BEEF-vdW on rev-vdW-DF2 geometries predicts that an ordered monolayer of the thiol C6H6S (R-SH → RS* + H*, R = phenyl, H* on a surface anion) on bare tetragonal SrTiO3(001), SrO-ended (4.95 molecules per nm², 3 per cell) (remark: this kind of calculation missed its lab check; such changes were mostly too negative; protons moved, so the layer isn't quite the equation's product) has a coating-induced work function change Δφ from the vacuum level shift under flat-band conditions of 2.40 eV. rev-vdW-DF2 gives a bilayer of GaSe-type Ga2SSe (S-Ga-Ga-Se from the bottom) on GaS in AbbA BccB stacking (stacking sequence read from the bottom up, capital letters denote anions, lattice-matched by strain) (remark: not checked against measurements; sensitive to the choice of valence shells) a vertical distance between the nearest atomic planes of adjacent layers of 3.110 Å. r2SCAN+rVV10 gives the etch step *Ta + *OH + HBr(g) → *Ta-Br + H2O(g) (HBr turning OH into H2O) on amorphous Ta2O5 surface bearing 4.7 OH per square nanometer (r(Ta–O) 1.86, 1.90, 1.93, 1.97, 2.16 and 2.17 Å in the initial state, 1.27 nm² cell) (remark: one patch of a glass that a learned potential made; the saddle covers only a later part of the step; the surface is metastable, as it has a lower form; charges from the smooth valence density) a QTAIM charge of the reacting Ta atom in the transition state of 2.95 e, a QTAIM charge of the reacting O atom in the transition state of -1.32 e, a QTAIM charge of the reacting Br atom in the transition state of -0.70 e and a QTAIM charge of the reacting H atom in the transition state of 0.67 e. r2SCAN meta-GGA predicts that a Zn atom (bonded to 4 O; 3.66 Å from the defect) at an O vacancy holding one H (charge -1; as H on metal; the missing O was bonded to 1 Ga and 3 Zn; nearest metals Zn at 1.5 Å, Ga at 1.7 Å, Zn at 2.0 Å, Zn at 2.3 Å and Ga at 3.4 Å) in amorphous phase of In-Ga-Zn-O with 1:3:6 cation stoichiometry (remark: such values missed their lab check; a learned potential made the glass; metals trap two of the electrons, and in HSE06 such forms are almost never as stable as charge +1; the sign means little, as η is near 1) has an electric quadrupole interaction constant C_Q(⁶⁷Zn) of 20.9 MHz and an EFG asymmetry parameter η of 0.95. HSE06 hybrid DFT predicts that substitutional cobalt on the gallium site (Co(Ga)) in InGaZnO4 (indium gallium zinc oxide) in No. 10 (Ga and Zn ordered in rows, charge -1, spin 3/2, about Cs symmetry, nucleus: Co with 5 O at 2.00 to 2.26 Å, part of the defect and with the most spin) (remark: transition-metal guests' couplings missed their lab check; the orbital term is left out, and may be large) has a ⁵⁹Co Fermi contact coupling constant of -157 MHz and an axial hyperfine interaction constant b for Co-59 (A∥ = a + 2b) of -12.4 MHz. RPBE//r2SCAN+rVV10 predicts that the reaction Si3H8(g) → SiH(SiH3)2* + H* (dissociative adsorption) at facing atoms of two dimer rows (bare Si and bare Si) on adsorbate-free Si(001)-(2 × 1) (A_cell = 2.36 nm²) (remark: not checked against measurements; a state with two lone dangling bonds may have a lower, spin-polarized form) has a product energy relative to the isolated reactants of -1.30 eV. HSE06 on r2SCAN geometries gives interstitial H at the Zn core of the 30° Shockley partial in ZnTe in F-43m (Burgers vector 1/6⟨112⟩, line along ⟨110⟩, glide plane (111), core structure: glide set, unreconstructed, one defect per 17.3 Å of line) (remark: the same calculation in r2SCAN missed its lab check in Si; includes the potential of a charged line, which depends on the cell) a defect–dislocation binding energy at EF = EV + 0.5 eV, positive for attraction of 0.71 eV and a defect–dislocation binding energy at EF = EV + 1.39 eV, positive for attraction of 2.00 eV. PBEsol on r2SCAN geometries predicts that cadmium diffusing by the vacancy mechanism in TiSi2 (titanium silicide) in No. 70 (substitutional on the Si site, paired with V_Si, lattice parameters a < b < c) (remark: the same calculation in r2SCAN missed its lab check) has an activation energy of diffusion at a fixed vacancy concentration of 0.54 eV. rev-vdW-DF2//r2SCAN+rVV10 predicts that the removal of one surface atom as HfF4(g) on fluorinated monoclinic HfO2(001) with 7.6 bridging fluorine atoms per nm², after adsorbing 3.8 HF molecules per nm² (1.05 nm² slab cell) (remark: not checked against measurements; an upper bound; the starting surface has a lower form) has an E_removal (easiest site found, any ligands from the surface) of 4.80 eV. r2SCAN meta-GGA gives a single additional Ag atom in TaC (tantalum carbide) in No. 225 (on a C site, having kicked out the C atom) a Bader charge on Ag of -0.68 e, a local magnetic moment on Ag of 0 Bohr magnetons, a V_rel of 24.1 Å^3, a nearest Ag–C separation of 2.08 Å and a nearest Ag–Ta separation of 2.50 Å. r2SCAN with a full core hole gives an O atom (neighbours In at 2.04 Å (which has 5 O), In at 2.12 Å (6 O), In at 2.23 Å (6 O), Zn at 2.25 Å (5 O); 3.05 Å from the defect) at an O vacancy (charge +2; the missing O was bonded to 2 In, 1 Ga and 1 Zn; nearest metals In at 2.3 Å, Zn at 2.5 Å, Ga at 2.8 Å, In at 2.8 Å and Ga at 3.0 Å) in amorphous phase of In-Ga-Zn-O with 1:1:2 cation stoichiometry (remark: such values missed their lab check; a learned potential made the glass) a chemical shift of the O K absorption edge onset vs. the same atom with the defect absent of -0.49 eV and an O K-edge XAS spectral centroid relative to that of the same atom in the absence of the defect of 0.07 eV. G0W0@ωB97X-D3(BJ)//ωB97X-D3(BJ) gives gaseous TiCpMe3 (name: (cyclopentadienyl)trimethyltitanium) (remark: not checked against measurements) an IE of occupied level 13, numbered from the top with degenerate levels merged of 27.3 eV. HSE06 on r2SCAN geometries gives bulk InN (P63mc) in which germanium occupies 6.25% of the indium positions (impurity density 2.0×10²¹ cm⁻³) (non-SOC calculation, ordered array of neutral impurities, host at its undoped r2SCAN lattice constants) (remark: not checked against measurements) a ratio of doped to pristine band group velocity at the Fermi level, with supercell folding corrected for of 1.01, a Bloch spectral weight of the unfolded band at the Fermi level EF of 91 %, a Ge-projected weight of the band at EF of 3.9 % and a projection of the pristine host band onto the atom the dopant replaces, at the Fermi surface of 2.5 %. HSE06 hybrid DFT predicts that cadmium on a lattice site (Cd(C)) in C in No. 227 (charge 0, spin 1, about C3v symmetry, nucleus: C with 4 C at 1.51 to 1.55 Å, 2.28 Å from the atom with the most spin, mean of 3 alike) has a ¹³C Fermi contact term a of 12.5 MHz, an axial component b of the carbon-13 hyperfine tensor (A∥ = a + 2b) of 1.92 MHz, a Voronoi spin population of the atom of 0.028 electrons, a spin-up minus spin-down s occupation in the atom's PAW sphere of 0.004 electrons and an integrated p spin density inside the atomic PAW sphere of 0.018 electrons. r2SCAN molecular dynamics gives the recoil ejection of F from the surface of rearranged form of amorphous Al2O3 with OH, then modified (added HF: 0.9 per nm²) (kick along the outward normal to the F atom, which has 1 F-Al bond to the surface and lies 0.72 Å below the highest atom, 1.11 nm² cell at 0 K, one trajectory after a recoil of 8.697 eV) (remark: a learned potential made the glass) a maximum force opposing ejection of the F atom of 3.65 eV/Å, an upward shift of the fluorine atom where the force is largest of 0.63 Å, an off-normal flight angle at the point of F escape of 22 °, an in-plane kinetic energy of F on leaving the surface of 0.29 eV, a substrate kinetic energy as the fluorine atom escapes from the surface of 0.35 eV and a maximum slab-atom displacement d_max as the F clears the surface of 0.46 Å. HSE06-D3(BJ)//r2SCAN+rVV10 predicts that the ligand transfer F* + CF3COOH → CF3COO* + HF, which hands CF3COO to a top La atom (originally bonded to 9 F) on (0001) surface of LaF3 (1.33 nm² slab cell) (remark: not checked against measurements) has an initial-state adsorption energy E_ads (negative values indicate binding) of -1.01 eV, a reaction energy ΔE = E(separated products) − E(separated reactants) of -0.25 eV, a reaction energy to the adsorbed products, referenced to the separated reactants, excluding desorption of -0.88 eV and an energy to desorb the gaseous product of 0.63 eV.